Computed values

## K2CdH4 (space group I4/mmm)
PBEsol results
ρ: 2.891 g cm⁻³
mean nearest-neighbor separation: 2.243 Å
a-axis length: 4.074 Å
c-axis lattice parameter: 13.47 Å
mean distance between the cadmium site and the 6 closest atoms: 2.030 Å

## InYAl2N4 (space group P3m1), (0001) in-plane biaxial strain of +3%
PBEsol results
static dielectric constant: 12.7